Calculated properties

With transition-state theory on r²SCAN+rVV10 (no better than guessing on published processes), we obtain for the initial uptake of HfCl4 with no inhibitor on bare Pt(111) versus amorphous SiO2 with 4.1 OH per nm² (precursor at 10 Pa) (remark: this method missed its lab check on sticking probabilities; first steps on ideal surfaces, not a film's selectivity; one patch of a glass that a learned potential made; the slab has a lower form; this approach missed its lab check on selectivity; uptake on Pt(111) may be too high) a log10 of the ratio of the uptake rate on Pt(111) to that on SiO₂ at 150 °C of 0.0, a log10 of the ratio of the uptake rate on Pt(111) to that on SiO₂ at 250 °C of 0.0 and a log10 of the ratio of the uptake rate on Pt(111) to that on SiO₂ at 350 °C of -0.9.